Computed values

With r2SCAN, we obtain for orthorhombic intermetallic Sc6PtCu2 (#71) a net magnetic moment μ of 0.07 Bohr magnetons per atom.
With r2SCAN, we obtain for Cr2Co5Ni4 (C2/m) a net magnetic moment μ of 0.97 Bohr magnetons per atom.
With r2SCAN, we obtain for trigonal Rb3TlCd2F9 (rubidium thallium cadmium fluoride) (#164) a net magnetic moment μ of 0.00 Bohr magnetons per atom.
Calculations on tetragonal CrPd6Sb (chromium palladium antimonide) (#123) with r2SCAN yield a net magnetic moment μ of 0.00 Bohr magnetons per atom.
With r2SCAN, we obtain for Sr4GeBi (C2/c) a net magnetic moment μ of 0.05 Bohr magnetons per atom.
With r2SCAN, we obtain for orthorhombic Ba5GaRu2O11 (barium gallium ruthenium oxide) (#62) a net magnetic moment μ of 0.00 Bohr magnetons per atom.
Calculations on monoclinic Li3Mg2USe6 (lithium magnesium uranium selenide) (#12) with r2SCAN yield a net magnetic moment μ of 0.00 Bohr magnetons per atom.
With r2SCAN, we obtain for tetragonal intermetallic MoPt6Au (#123) a net magnetic moment μ of 0.00 Bohr magnetons per atom.